{"formula": "Pt₂NBr", "sg": "#115", "xc": "DFT-PBEsol", "remark": "without LO-TO splitting", "highest zone-center phonon frequency [cm⁻¹]": 700}
{"formula": "ordered Zn₀.₂₅Mg₀.₇₅O", "sg": "#99", "xc": "PBE+D3(BJ)", "density [g/cm³]": 2.895, "mean distance to the nearest neighbour [Å]": 1.993, "lattice constant a [Å]": 3.979, "lattice constant c [Å]": 7.329, "mean distance from the Mg site to its 4 nearest neighbours [Å]": 1.992}
{"formula": "Ca2TiSiO6", "sg": "P4/mmm", "case": "P4/mmm order with 33% unlike pairs", "xc": "revPBE", "calculated band gap [eV]": 1.80}
{"formula": "Hf3Zr3Al6C10", "sg": "P-3m1", "case": "-3% uniaxial strain along [0001]", "xc": "DFT-PBEsol", "density of states within about 0.4 eV of the Fermi level [states/eV per atom]": 0.094, "energy relative to the unstrained cell [meV/atom]": 12.18, "uniaxial stress, positive in tension [GPa]": -10.76}
{"formula": "ordered Ga₀.₂₅Al₀.₇₅As₀.₇₅P₀.₂₅", "sg": "#160", "xc": "GW (G0W0 from PBEsol)", "calculated band gap [eV]": 1.82}
{"formula": "CuVOTe", "sg": "#129", "case": "+1% biaxial strain in the (001) plane", "xc": "PBE+U", "calculated band gap [eV]": 0.00}
{"formula": "Sr₂BiNbO₆", "sg": "#38", "xc": "DFT-PBEsol", "remark": "doubtful", "hole mass (harmonic mean over directions) [m_e]": 1.903}
{"formula": "Se", "sg": "C2/m", "xc": "PBE+D3(BJ)", "remark": "doubtful", "density of states within about 0.2 eV of the Fermi level [states/eV per atom]": 0.172}